Computed values

orthorhombic MgZr₃ [Pmmm, No. 47]
functional: r²SCAN
density of states N(E) averaged over approximately EF ± 0.2 eV: 0.987 states/eV per atom
direction-averaged Drude plasma frequency: 3.139 eV
ρ0λ averaged over transport directions: 16.12 10⁻¹⁶ Ω m²

monoclinic MoSTe [C2/m, No. 12], same cell size and shape as HfSTe
functional: HSE
density of states N(E) averaged over approximately EF ± 0.2 eV: 0.416 states/eV per atom
electron spin polarization in an energy window around EF: 88.19 %
maximum local spin moment: 2.075 Bohr magnetons

hexagonal AgGaY [P6₃/mmc, No. 194]
functional: MS-PBEl
density of states N(E) averaged over approximately EF ± 0.2 eV: 0.529 states/eV per atom

AlB2-type MgB2 [P6/mmm], +3% shear strain between [1-100] and [11-20]
functional: SCAN+rVV10
density of states N(E) averaged over approximately EF ± 0.2 eV: 0.216 states/eV per atom
average vF: 8.731 10⁵ m/s
strain-induced change in total energy: 5.204 meV/atom
shear stress: 5.667 GPa

orthorhombic Nb₅Pt [Cmmm, No. 65]
functional: HSE
density of states N(E) averaged over approximately EF ± 0.2 eV: 0.625 states/eV per atom
polycrystalline shear modulus in the Voigt-Reuss-Hill approximation: 70.16 GPa
E_Hill: 189.2 GPa
Hill-averaged Poisson ratio: 0.348
aggregate compressional wave velocity VP: 5.325 km/s
isotropic aggregate VS: 2.571 km/s

hexagonal MoSe₄V [P6̄m2, No. 187]
functional: LDA
density of states N(E) averaged over approximately EF ± 0.2 eV: 0.512 states/eV per atom
electron spin polarization in an energy window around EF: -9.69 %
maximum local spin moment: 0.311 Bohr magnetons

FeB [P-6m2]
functional: HSE
density of states N(E) averaged over approximately EF ± 0.2 eV: 0.270 states/eV per atom
average vF: 5.741 10⁵ m/s

orthorhombic CuIr₂Y₂ [Immm, No. 71], uniaxially strained by -4.5% along [010], zero transverse strain
functional: r²SCAN
density of states N(E) averaged over approximately EF ± 0.2 eV: 0.640 states/eV per atom
strain-induced change in total energy: 29.56 meV/atom
σ_uniaxial (tensile > 0): -11.38 GPa